First-principles data

| formula | symmetry | method | remark | formation energy [eV per atom] | measured |
|---|---|---|---|---|---|
| chalcopyrite copper gallium ditelluride | I-42d | WC | doubtful: it includes the strain energy of another functional's geometry | -0.16 | formation enthalpy -168.2 kJ/mol, or -0.4358 eV/atom |
| Pt3Pd3SiGe2 | P-6 | MS2 | doubtful: it includes the strain energy of another functional's geometry | -0.58 | - |